Computed values

Q: What does LDA give for orthorhombic Hf6ZrSnO16 in #38 (remark: doubtful: it includes the strain energy of another functional's geometry)?
A: The energy of mixing from Hf3ZrO8 and Hf3SnO8 in the I-42m structure is 4.594 meV/atom.